We ran DFT (PBEsol) on BaCd3O4 in Pm-3m (remark: doubtful: it includes the strain energy of another functional's geometry) and found that its formation energy referenced to the Fm-3m phases of BaO and CdO is 191.6 meV/atom.